Calculations on Mn₃C in Cmcm, #63 with r²SCAN (remark: metallic, and in good metals electrons carry most of the heat) yield a ratio of bulk to shear moduli (K/G) of 1.43, a longitudinal wave speed cL of 5.54 km s⁻¹, a transverse acoustic velocity of 3.34 km s⁻¹, an average sound velocity of 3.69 km s⁻¹, a Debye temperature of 500 K and a minimum lattice thermal conductivity κ_min of 1.4 W/m-K. Calculations on CoAuS₂ in P2/c, #13 with r²SCAN yield a ratio of bulk to shear moduli (K/G) of 2.31, a longitudinal wave speed cL of 4.79 km s⁻¹, a transverse acoustic velocity of 2.51 km s⁻¹, an average sound velocity of 2.81 km s⁻¹, a Debye temperature of 328 K and a minimum lattice thermal conductivity κ_min of 0.84 W/m-K. With r²SCAN, we obtain for Hf₄Ni₃Pt in Pmm2, #25 (remark: metallic, and in good metals electrons carry most of the heat) a ratio of bulk to shear moduli (K/G) of 3.88, a longitudinal wave speed cL of 4.11 km s⁻¹, a transverse acoustic velocity of 1.80 km s⁻¹, an average sound velocity of 2.03 km s⁻¹, a Debye temperature of 237 K and a minimum lattice thermal conductivity κ_min of 0.66 W/m-K. Calculations on RhPt₈ in I4/mmm, #139 with r²SCAN (remark: metallic, and in good metals electrons carry most of the heat) yield a ratio of bulk to shear moduli (K/G) of 3.20, a longitudinal wave speed cL of 4.24 km s⁻¹, a transverse acoustic velocity of 1.99 km s⁻¹, an average sound velocity of 2.24 km s⁻¹, a Debye temperature of 269 K and a minimum lattice thermal conductivity κ_min of 0.74 W/m-K. Calculations on Sc₅In in Cmmm, #65 with r²SCAN (remark: metallic, and in good metals electrons carry most of the heat) yield a ratio of bulk to shear moduli (K/G) of 1.55, a longitudinal wave speed cL of 5.41 km s⁻¹, a transverse acoustic velocity of 3.19 km s⁻¹, an average sound velocity of 3.53 km s⁻¹, a Debye temperature of 365 K and a minimum lattice thermal conductivity κ_min of 0.79 W/m-K. With r2SCAN+rVV10, we obtain for rhombohedral YOCl a ratio of bulk to shear moduli (K/G) of 1.91, a longitudinal wave speed cL of 4.24 km s⁻¹, a transverse acoustic velocity of 2.36 km s⁻¹, an average sound velocity of 2.63 km s⁻¹, a Debye temperature of 292 K and a minimum lattice thermal conductivity κ_min of 0.70 W/m-K. Calculations on Rb2Mn3Se4 in Ibam with r2SCAN+rVV10 yield a ratio of bulk to shear moduli (K/G) of 1.76, a longitudinal wave speed cL of 3.33 km s⁻¹, a transverse acoustic velocity of 1.89 km s⁻¹, an average sound velocity of 2.11 km s⁻¹, a Debye temperature of 209 K and a minimum lattice thermal conductivity κ_min of 0.44 W/m-K. With r²SCAN, we obtain for La₃CoIn₃Si₂ in P-62m, #189 (remark: metallic, and in good metals electrons carry most of the heat) a ratio of bulk to shear moduli (K/G) of 1.53, a longitudinal wave speed cL of 4.43 km s⁻¹, a transverse acoustic velocity of 2.62 km s⁻¹, an average sound velocity of 2.90 km s⁻¹, a Debye temperature of 300 K and a minimum lattice thermal conductivity κ_min of 0.65 W/m-K. With r²SCAN, we obtain for MoPtSi in Pnma, #62 (remark: metallic, and in good metals electrons carry most of the heat) a ratio of bulk to shear moduli (K/G) of 2.55, a longitudinal wave speed cL of 5.56 km s⁻¹, a transverse acoustic velocity of 2.82 km s⁻¹, an average sound velocity of 3.16 km s⁻¹, a Debye temperature of 387 K and a minimum lattice thermal conductivity κ_min of 1.1 W/m-K. Calculations on BaBiTaO₆ in P-31c, #163 with r²SCAN yield a ratio of bulk to shear moduli (K/G) of 2.48, a longitudinal wave speed cL of 4.29 km s⁻¹, a transverse acoustic velocity of 2.20 km s⁻¹, an average sound velocity of 2.46 km s⁻¹, a Debye temperature of 287 K and a minimum lattice thermal conductivity κ_min of 0.74 W/m-K. Calculations on In2BiAs in P-4m2 with r2SCAN+rVV10 (remark: metallic, and in good metals electrons carry most of the heat) yield a ratio of bulk to shear moduli (K/G) of 2.29, a longitudinal wave speed cL of 3.38 km s⁻¹, a transverse acoustic velocity of 1.78 km s⁻¹, an average sound velocity of 1.99 km s⁻¹, a Debye temperature of 185 K and a minimum lattice thermal conductivity κ_min of 0.38 W/m-K. Calculations on Ti₃Mn₄Si₄ in Immm, #71 with r²SCAN (remark: metallic, and in good metals electrons carry most of the heat) yield a ratio of bulk to shear moduli (K/G) of 1.56, a longitudinal wave speed cL of 7.09 km s⁻¹, a transverse acoustic velocity of 4.17 km s⁻¹, an average sound velocity of 4.62 km s⁻¹, a Debye temperature of 573 K and a minimum lattice thermal conductivity κ_min of 1.5 W/m-K.